hybrid DFT (HSE06) run on monoclinic AlInNb2O8 (#8) (remark: doubtful: it includes the strain energy of another functional's geometry) finished: mixing enthalpy with respect to C2/m AlNbO4 and C2/m InNbO4 = 50.70 meV atom⁻¹